formula; space group; functional; average distance from the In site to its first coordination shell [Å]
Co2NiIn3 intermetallic; C2/m; DFT-PBEsol; 2.839
IrAg2In3; P2/m; DFT-r2SCAN; 3.007
In4N3P; Pm; DFT-r2SCAN; 2.207
As2BIn3N2; Cm; DFT-r2SCAN; 2.223